formula	space group	functional	remark	magnetic moment [μB per atom]
Mn$_{2}$GaSi	P4/mmm	DFT (r2SCAN)	-	1.2
Li2CrOF5	Cm	hybrid DFT (HSE06)	-	0.1
ScTiFe4	F-43m	BEEF-vdW	doubtful	1.0
NiCuC$_{4}$N$_{4}$	Cmcm	r²SCAN+D3(BJ)	-	0.1